NaAl(CO3)2 in R-3, rhombohedral, (10-17) face
functional: r²SCAN
specific surface energy: 0.6 J/m²

Ti2Si in I4/mcm, tetragonal, (321) face
functional: r²SCAN
specific surface energy: 2.5 J/m²

NaZnBi in Pnma, (112) surface
functional: r2SCAN+rVV10
specific surface energy: 0.5 J/m²

RaZrF6 in Fm-3m, cubic, (320) face
functional: r²SCAN
specific surface energy: 0.3 J/m²

V3Mn4Ga in Im-3m, (110) surface
functional: GGA-PBEsol
specific surface energy: 2.9 J/m²

Rh2FeIn in Fm-3m, (110) surface
functional: r²SCAN
specific surface energy: 1.6 J/m²

LiFe4N4 in P-43m, cubic, (110) face
functional: r²SCAN
specific surface energy: 0.9 J/m²

SiO2 in I-43m, cubic, (321) face
functional: r2SCAN+rVV10
remark: perhaps lowered by a distortion
specific surface energy: 1.4 J/m²
measured: SiO2 (phase not stated): mean surface energy 0.287 J/m²

Be4P2S in I-4m2, (105) surface
functional: r²SCAN
specific surface energy: 0.9 J/m²

KTcO(AsO4) in C2/c, monoclinic, (10-1) face
functional: r²SCAN
specific surface energy: 0.6 J/m²

LiH in F-43m, cubic, (331) face
functional: r²SCAN
remark: may be polar
specific surface energy: 0.8 J/m²

Zn2SnSb2 in Cmcm, orthorhombic, (150) face
functional: r2SCAN+rVV10
specific surface energy: 0.6 J/m²

Ca4Y2Mn3Al9 in P-3m1, trigonal, (10-12) face
functional: r²SCAN
specific surface energy: 1.2 J/m²

VCrCo2Si2 in Pmn2_1, orthorhombic, (011) face
functional: r²SCAN
specific surface energy: 2.4 J/m²

Cu4I3Br in Cm, monoclinic, (20-1) face
functional: r²SCAN
specific surface energy: 0.0 J/m²

Fe2GeO5 in Pmc2_1, orthorhombic, (100) face
functional: r²SCAN
specific surface energy: 0.9 J/m²

Fe9Si in I4_1/a, tetragonal, (110) face
functional: r²SCAN
specific surface energy: 2.5 J/m²

MgCd2TeSe2 in I-4m2, tetragonal, (116) face
functional: r2SCAN+rVV10
specific surface energy: 0.5 J/m²

VMnC in P2_12_12, orthorhombic, (111) face
functional: r²SCAN
specific surface energy: 2.3 J/m²

FeGe2 in Fm-3m, cubic, (210) face
functional: r²SCAN
specific surface energy: 0.8 J/m²

Ba6Bi2O11 in P1, triclinic, (100) face
functional: r²SCAN
specific surface energy: 0.8 J/m²

Be19N12S in P6_3/mmc, hexagonal, (0001) face
functional: r²SCAN
remark: may be polar
specific surface energy: 1.8 J/m²

Cr3Mn2 in I4/mmm, tetragonal, (107) face
functional: r2SCAN+rVV10
specific surface energy: 2.6 J/m²

Cu2GeSb2S6 in P-42m, (001) surface
functional: r2SCAN+rVV10
specific surface energy: 0.4 J/m²